Within SevenNet-0 (machine-learned potential), Ru₅TaSi₄ (P4/mmm, tetragonal) (-1.5% (110) biaxial strain) is found to have a volume per atom of 13.3 A^3/atom. Ag₃Pt (C2/m, monoclinic) was studied in r2SCAN, where its enthalpy of formation equals -0.03 eV/atom. Within MACE-MPA-0+D3(BJ) (machine-learned potential), InGaSSe (Cm) (-0.75% biaxial strain in the (001) plane) is found to have an E_strained − E_unstrained of 0.322 meV atom⁻¹ and a mean in-plane stress (negative in compression) of -0.275 GPa. LiNbO3-type TaLiO₃ (+3% uniaxial deformation along [0001]) was studied in HSE06+BSE, where its binding energy of the lowest zero-momentum exciton equals 0.565 eV and its refractive index at 589 nm including excitonic effects equals 2.351. Experiment gives unstrained TaLiO3 (R3c) a refractive index of 2.1834 (single crystal, at 600 nm). Pd₂Cr (Fmmm, orthorhombic) was studied in HSE06, where its volume per atom equals 15.0 A^3/atom. LaAg2InO4 (P-3m1) was studied in r2SCAN, where its lowest zone-center optical phonon frequency (negative if imaginary) equals 23.32 cm-1. Within HSE06, Cs2HOCl (P21/m) is found to have a theoretical band gap Eg of 5.11 eV. Ga₂AgLa (R-3m, rhombohedral) was studied in HSE06, where its lowest zone-center optical phonon frequency (negative if imaginary) equals 84.32 cm-1. AlGaAgCuO₄ (I-4, tetragonal) was studied in r2SCAN, where its density of states within about 0.4 eV of the Fermi energy equals 0.490 states/eV per atom and its largest normal-mode wavenumber at the simulation cell's Brillouin-zone center equals 757.0 cm-1. Within r2SCAN, TiTaN₂ (P31m, trigonal) is found to have a volume per atom of 10.9 A^3/atom. Within rev-vdW-DF2, MgCa₂S₃ (Immm, orthorhombic) is found to have an enthalpy of formation of -2.08 eV/atom. Within LDA, V₄Se₄BrCl₃ (Cm, monoclinic) (remark: doubtful: it includes the strain energy of another functional's geometry) is found to have a VSeBr–VSeCl mixing energy (P21/m endmembers as reference) of 36.66 meV atom⁻¹. Within HSE06, Sc₂Cu₂STe₃ (C2, monoclinic) is found to have a theoretical smallest direct gap of 1.088 eV and a hole conductivity effective mass (directional harmonic mean) of 0.261 mₑ. Within HSE06, Y₂S₂Te (Immm, orthorhombic) is found to have a theoretical smallest direct gap of 2.930 eV. AuSbO2 (P21/m) was studied in PBEsol, where its electron effective mass equals 0.63 mₑ. Within r2SCAN, BeTa (Cmcm) (on the lattice of BeZr) is found to have an avg. NN distance rNN of 2.508 angstrom and a mean distance between the tantalum site and the 13 closest atoms of 2.963 angstrom. Within SOGGA, AuPtRuV (Pmmm, orthorhombic) is found to have a density of states within about 0.2 eV of the Fermi energy of 0.984 states/eV per atom, an average Fermi velocity of 2.741 10⁵ m/s, a spin polarisation near the Fermi level of 47.79 % and a largest on-site spin moment of 0.815 μB. ZrSc₂N₃ (Immm, orthorhombic) (under uniaxial strain of -1.5% in the [010] direction, other dimensions fixed) was studied in HSE12s, where its theoretical band gap Eg equals 0.00 eV. AgCuPtSb (F-43m, cubic) was studied in SevenNet-0 (machine-learned potential), where its volume per atom equals 17.2 A^3/atom. Zn₅HgS₃Se₃ (P3m1, trigonal) was studied in PBEsol+D3, where its enthalpy of formation equals -0.60 eV/atom. Ga₃Sc₄N₇ (R3m, rhombohedral) was studied in r2SCAN+rVV10, where its enthalpy of formation equals -1.38 eV/atom. SnMgCuAgTe₄ (I-4, tetragonal) (-2% uniaxial deformation along [001]) was studied in HSE06, where its volume per atom equals 31.7 A^3/atom. Within PET-OMat-S (machine-learned potential), NbV₄B₄ (I4/m, tetragonal) is found to have an elastic stiffness constant C44 of 88.65 GPa, a Voigt-Reuss-Hill Poisson ratio ν_VRH of 0.223, a polycrystalline longitudinal sound velocity of 8.101 km/s, an isotropic aggregate VS of 4.838 km/s and an elastic-constant Debye temperature TD of 711.7 K. Sr₂P₂O₇ (C2/m, monoclinic) (applied [001]–[010] shear of +3.38%) was studied in r2SCAN, where its theoretical band gap Eg equals 5.56 eV. Within PBEsol, CuNiSb₂ (P-3m1, trigonal) (+2% (11-20) biaxial strain) (remark: without LO-TO splitting) is found to have a highest optical phonon frequency at Γ of 217 cm-1. Within r2SCANh, Cd2SiO4 (C2/m) is found to have a volume per atom of 10.7 A^3/atom. Within r2SCAN, AlGa₂N₂As (P3m1, trigonal) (fixed Ga₂AlN₂P cell) is found to have a density of states within about 0.4 eV of the Fermi energy of 0.097 states/eV per atom. Within PBEsol, CsMgAgSe2 (Cmme) (remark: doubtful) is found to have an electron effective mass of 0.39 mₑ. Within HSEsol, Mg4Bi2O (I4/mmm) is found to have a theoretical band gap Eg of 0.32 eV. Within HSE06, InAl₃AsSb₃ (Cm, monoclinic) is found to have an enthalpy of formation of -0.33 eV/atom. Within r2SCAN+D3(BJ), ZrTiTe4 (P2/m) (-2% uniaxial strain along [001]) (remark: without LO-TO splitting) is found to have a highest optical phonon frequency at Γ of 250 cm-1. Within HSE06, Al₂RuRh (Fm-3m, cubic) (fixed RhCoAl₂ cell) is found to have a theoretical band gap Eg of 0.00 eV.